AlN (0001) face covered with adsorbed hydrogen, reaction AlCH3(g) → AlCH3* (adsorption of a growth species), θ(H) = 3/4, in-plane cell area 1.00 nm²; r2SCAN+rVV10 (remark: not checked against measurements); energy change on adsorption ΔE: -3.36 eV